DFT results

We ran HSE on NiF3 (nickel trifluoride) in R-3, rhombohedral and found that its formation energy from the elements is -1.9 eV per atom.

We ran HSEsol on Cl4 Cu2 Pd1 in C2/m, monoclinic and found that its formation energy from the elements is -0.7 eV per atom.